First-principles data

Compound	Symmetry	System	Functional	Remark	Result
monoclinic HfO2	P21/c	Re on Hf's site, net spin 3 μB at charge 0 and 2 μB at charge -1	r2SCAN	-	mass-weighted displacement ΔQ between charge states 0 and -1 1.56 amu^½ Å; maximum atomic displacement between charge states 0 and -1 0.15 Å
beta-silicon nitride	P6$_{3}$/m, hexagonal	silicon-site boron, overall spin moment 1 μB when the defect charge is 0, 0 μB when it is -1	DD-r2SCAN	-	mass-weighted displacement ΔQ between charge states 0 and -1 1.30 amu^½ Å; maximum atomic displacement between charge states 0 and -1 0.17 Å
zinc-blende GaAs	F-43m	P on Ga's site, net spin 0 μB at charge +2 and 1 μB at charge +1	DD-r2SCAN	-	mass-weighted displacement ΔQ between charge states +2 and +1 2.16 amu^½ Å; maximum atomic displacement between charge states +2 and +1 0.10 Å
corundum (alumina)	-	aluminum-site ruthenium, M$_{tot}$ = 1 μ_B at q = -2, M$_{tot}$ = 2 μ_B at q = -3, metastable state at q = -2	r2SCAN	one charge is never the lowest (negative U)	mass-weighted displacement ΔQ between charge states -2 and -3 3.82 amu^½ Å; maximum atomic displacement between charge states -2 and -3 0.31 Å
α-quartz silica	P3$_{2}$21, trigonal	platinum interstitial, overall spin moment 0 μB when the defect charge is 0, 1 μB when it is -1	HSE06	one charge is never the lowest (negative U)	mass-weighted displacement ΔQ between charge states 0 and -1 10.51 amu^½ Å; maximum atomic displacement between charge states 0 and -1 0.62 Å
O vacancy near the interface of SiO$_{2}$ on both polar faces of 4H-SiC	-	depth 2.6 Å in a-SiO$_{2}$ from interface 1, on Si-face 4H-SiC (0001), site with 2 Si bonds	HSE06	one site in one model; not converged with the cell's size; this method missed its lab check; includes rebonding	mass-weighted displacement ΔQ between charge states +2 and 0 4.7 amu^½ Å
H_i close to the Si(001)–Al$_{2}$O$_{3}$ boundary	-	6.4 Å into the amorphous Al2O3 from interface 2, the lower (001) face of Si against Al2O3, bonded to 1 O at charge +1, bonded to 2 Al at charge -1	HSE06	one site in one model; this method missed its lab check; includes rebonding	mass-weighted displacement ΔQ between charge states +1 and -1 7.2 amu^½ Å
near-interface oxygen vacancy in a-HfO$_{2}$/a-In$_{3}$GaZn$_{2}$O$_{8}$	-	0.4 Å from interface 1 in a-HfO$_{2}$, coordinated by 2 Hf, 1 In and 1 Zn	HSE06	one site in one model; includes a wider rearrangement of the stack; not converged with the cell's size; a lower structure may be missing; this method missed its lab check; includes rebonding	mass-weighted displacement ΔQ between charge states +2 and 0 28.7 amu^½ Å
wurtzite GaN	P63mc	Ca on Ga's site next to a vacancy of N, net spin 1 μB at charge +1 and 0 μB at charge 0	DD-r2SCAN	-	mass-weighted displacement ΔQ between charge states +1 and 0 3.87 amu^½ Å; maximum atomic displacement between charge states +1 and 0 0.29 Å
zinc-blende Si$_{0.5}$Ge$_{0.5}$	-	silicon-site technetium, ordered-alloy cell, N↑ − N↓ equivalent to 2 μB with defect charge +1 and 1 μB with defect charge 0	r2SCAN	one charge would lose its carrier to a band	mass-weighted displacement ΔQ between charge states +1 and 0 0.89 amu^½ Å; maximum atomic displacement between charge states +1 and 0 0.04 Å
C	Fd-3m	Os on C's site, net spin 0 μB at charge 0 and 1 μB at charge -1	DD-r2SCAN	-	mass-weighted displacement ΔQ between charge states 0 and -1 1.91 amu^½ Å; maximum atomic displacement between charge states 0 and -1 0.13 Å
4H-silicon carbide	-	iron interstitial, M$_{tot}$ = 3 μ_B at q = +1, M$_{tot}$ = 2 μ_B at q = 0, metastable state at q = 0	HSE06	-	mass-weighted displacement ΔQ between charge states +1 and 0 1.13 amu^½ Å; maximum atomic displacement between charge states +1 and 0 0.11 Å